{"formula": "MgSn3O4", "sg": "I4mm", "case": "isolated sheet, thickness of 2 layers", "xc": "PBEsol+D3", "remark": "doubtful", "ionization potential [eV]": 4.04}
{"formula": "(010)-oriented monoclinic sodium hydroxide surface", "case": "8.4 Å thick film", "xc": "r2SCAN", "ionization potential [eV]": 4.47}
{"formula": "(10-10)-oriented wurtzite aluminum arsenide surface", "sg": "P6_3mc", "case": "3.5 Å thick film", "xc": "PBE+D3(BJ)", "ionization potential [eV]": 5.62, "experimental value": "AlAs (F-43m): ionisation energy = 6 eV"}
{"formula": "AlBN2", "case": "slab cut parallel to the (11-20) plane, film thickness ~8 Å, {110}-oriented with respect to the parent cubic axes, As in place of the outermost Al", "xc": "PBEsol", "ionization potential [eV]": 5.90}
{"formula": "TiSn2S3Se3", "sg": "R3", "case": "sheet, 2 layers", "xc": "r2SCAN+D3(BJ)", "remark": "doubtful", "ionization potential [eV]": 6.36}
{"formula": "(11-20)-oriented ordered Hg0.5Zn0.5Te surface", "sg": "R3m", "case": "6.7 Å thick film", "xc": "r2SCAN", "ionization potential [eV]": 5.29}
{"formula": "Al5GaN6", "sg": "P31m", "case": "(10-10) surface, 14.1 Å film", "xc": "r2SCAN", "ionization potential [eV]": 6.01}
{"formula": "(11-20)-oriented Pb4SnSe5 surface", "sg": "R-3m", "case": "8.6 Å thick film", "xc": "PBEsol0", "ionization potential [eV]": 5.14}